When AlN (P63mc) is measured, the electron affinity is 1.9 eV. We ran DFT-LDA on the (10-10) surface of wurtzite AlN (P63mc) (5.4 Å film) and found that its electron affinity is 3.36 eV.